{"formula": "C", "sg": "Fd-3m", "case": "As on C's site next to N on C's site, charge +1, spin 1/2, about Cs symmetry, nucleus: C with 4 C at 1.48 to 1.55 Å, 1.48 Å from the atom with the most spin, mean of 2 alike", "xc": "DD-PBE0 on HSE06 geometries", "isotropic ¹³C hyperfine coupling a [MHz]": -24.9, "axial ¹³C hyperfine coupling b (A∥ = a + 2b) [MHz]": 1.18, "net spin on the atom (in its Voronoi cell) [electrons]": 0.000}
{"formula": "3C-SiC", "sg": "F-43m, No. 216", "case": "Rh-on-Si substitution (Rh(Si)), 3C polytype, charge 0, spin 1/2, about C3v symmetry, nucleus: C with 4 Si at 1.88 to 1.89 Å, 4.76 Å from the atom with the most spin, mean of 3 alike", "xc": "DD-PBE0 on HSE06 geometries", "isotropic ¹³C hyperfine coupling a [MHz]": 12.5, "axial ¹³C hyperfine coupling b (A∥ = a + 2b) [MHz]": 1.56, "net spin on the atom (in its Voronoi cell) [electrons]": 0.015}
{"formula": "alpha-Al2O3", "sg": "R-3c", "case": "C on Al's site next to Zr on Al's site, charge -1, spin 1/2, about C1 symmetry, nucleus: C with 1 O at 1.28 Å and 1 Zr at 2.24 Å, part of the defect and with the most spin", "xc": "hybrid DFT (HSE06)", "remark": "this charge is never the stable one", "isotropic ¹³C hyperfine coupling a [MHz]": 189, "axial ¹³C hyperfine coupling b (A∥ = a + 2b) [MHz]": 79.7, "net spin on the atom (in its Voronoi cell) [electrons]": 0.689, "net s spin on the atom (in its PAW sphere) [electrons]": 0.038, "net p spin on the atom (in its PAW sphere) [electrons]": 0.394}